DFT results

bimolecular gas-phase exchange GeH$_{4}$ + Zn(C$_{2}$H$_{5}$)$_{2}$ → GeH$_{3}$CH$_{2}$CH$_{3}$ + ZnH(C$_{2}$H$_{5}$) by transition-state theory with Eckart tunneling on PW6B95-D3(BJ)//ωB97X-D3(BJ) (remark: not checked against measurements) -> log10 of the rate constant in cm³ molecule⁻¹ s⁻¹ (100 °C, high-pressure limit) -34.8, log10 of the rate constant in cm³ molecule⁻¹ s⁻¹ (200 °C, high-pressure limit) -30.4, log10 of the rate constant in cm³ molecule⁻¹ s⁻¹ (300 °C, high-pressure limit) -27.4, log10 of the rate constant in cm³ molecule⁻¹ s⁻¹ (400 °C, high-pressure limit) -25.3
gas-phase reaction Ir(Me-amd)(CO)2 → Ir(CO)2 + Me-amd, Me-amd: N,N'-dimethylacetamidinate by r²SCAN-D4//PBE0-D3(BJ) (remark: not checked against measurements; spin-orbit coupling is treated only roughly) -> reaction enthalpy at 298 K 410.6 kJ/mol
gaseous Ni(allyl)⁺, singlet, cation of: (allyl)nickel by ωB97X-D3(BJ) -> zero-point energy 1.937 eV
hexagonal La2O3 (space group P-3m1), Ru on La's site by DD-RSH-CAM (remark: less sure for a partly filled d or f shell; r2SCAN misplaces the host's 4f levels; an unsure finite-size correction; the carriers may be the host's own; a charge may not be stable; the host's gap may be too wide) -> transition level above valence band (+5/+2) 1.55 eV, transition level below conduction band (+5/+2) 4.74 eV